Calculated properties

Si0.5Ge0.5(100)-(2×1), with one H on each dimer atom, etch step (*Si)SiH3 + *Ge-H → *Si-*Ge + SiH4(g) (SiH4 leaving, with a neighbour's H; once the site has reacted with 2 H2), at the Si that starts bonded to H at 1.48, H at 1.49, H at 1.49 and Si at 2.35 Å, whose 2.35 Å bond breaks, 1.22 nm² cell
functional: HSE06-D3(BJ)//r2SCAN+rVV10
remark: r2SCAN+rVV10 missed its lab check on barriers; a lower path may exist; one random arrangement of the alloy
forward barrier height ΔE‡: 2.12 eV
overall E<sub>a</sub> (max. rise from any state to a later one, incl. desorption): 2.17 eV

AlN(10-10) with NH<sub>2</sub> and H coadsorbed one per site on all first-layer Al and N atoms respectively, band of the antisymmetric N-H stretch of weakly hydrogen-bonded NH2 bonded to Al and Hf (one mode per cell) at the reacting site after the step N-H* + Hf(NEtMe)4 → N-Hf(NEtMe)3* + HNEtMe, lateral cell size 0.9 nm²
functional: r2SCAN+rVV10
remark: not checked against measurements; noisy force constants; the product may have lower forms
I<sub>IR</sub> per cell (E ⊥ surface): 1.0 km/mol

H-passivated Si(100)-2×1 surface made up of H–Si–Si–H dimers, gain peak (mostly the O-C stretch of CH3 bonded to O) in the infrared difference spectrum (after less before, reacting groups only, field normal to the surface, 20 cm-1 line width) of the step Si-H* + SiPh(OMe)3 → Si-SiPh(OMe)2* + MeOH, lateral cell size 1.2 nm²
functional: r2SCAN+rVV10
remark: the product may have lower forms
harmonic frequency: 1082 cm^-1

wurtzite-structure ZnS with 16.7% of its cation sites occupied by Ca, fully relaxed, one Zn<sub>40</sub>Ca<sub>8</sub>S<sub>48</sub> SQS, uniform switching through the layered hexagonal (P6_3/mmc) structure
functional: HSE06 on r2SCAN+rVV10 geometries
calculated bandgap (at the transition state): 2.6 eV

O adatom on the Rh(211) surface with an initial O areal density of 7.9 nm⁻², simulation cell of 1.78 nm² in the surface plane
functional: rev-vdW-DF2
remark: this method missed its lab check on clean surfaces; the layer rearranges into a higher form than its reference, and a lower one may exist
formation energy with H<sub>2</sub>O(g) and H<sub>2</sub>(g) as reference states: 0.97 eV

hydroxylated α-cristobalite SiO<sub>2</sub>(101) (4.9 OH/nm², single silanols), etch step (*NH)2(*O)SiF + H(g) → (*NH)2SiHF + *O• (H• breaking the Si-O back bond, from the Si side; NH in place of two of the site's O neighbours), periodic slab with a lateral area of 1.63 nm²
functional: transition-state theory on RPBE//r2SCAN+rVV10
remark: r2SCAN+rVV10 missed its lab check on barriers; a lower path may exist; semilocal DFT tends to lower or remove radicals' barriers; the saddle may be that of another motion
log10(r/s⁻¹) for barrier crossing per vacant site from the gas at 1 Torr and 25 °C: -29.6
log10(r/s⁻¹) for barrier crossing per vacant site from the gas at 1 Torr and 250 °C: -14.8
log10(r/s⁻¹) for barrier crossing per vacant site from the gas at 1 Torr and 600 °C: -6.9

antiparallel bilayer of GaSe-type AlS on PtS2 with its upper layer shifted 7/12 of the cell's long diagonal from AbC CbbC stacking, stacking letters from the bottom up, uppercase anions and lowercase cations, common strained lattice, AbC AccA at a shift of 1/3
functional: r2SCAN+rVV10
remark: not checked against measurements
energy relative to AbC AccA stacking: 9.56 meV per unit cell
d<sub>int</sub> (distance between the layers' facing atomic planes): 3.186 Å
electrostatic potential step Δφ across the slab (vacuum above minus below): 142.4 mV

wurtzite gallium nitride, pair made of F in an interstitial position and In at the Ga position (F<sub>i</sub>–In<sub>Ga</sub>), charge 0, spin 1/2, about C1 symmetry, nucleus: N with 4 Ga at 1.93 to 1.95 Å, 2.77 Å from the atom with the most spin
functional: r2SCAN on HSE06 geometries
remark: this charge is never the stable one; in a test radical the isotropic part was over 25% off the all-electron value
¹⁴N Fermi contact hyperfine constant: 9.95 MHz
dipolar hyperfine coupling T of ¹⁴N (A∥ = A<sub>iso</sub> + 2T): 2.90 MHz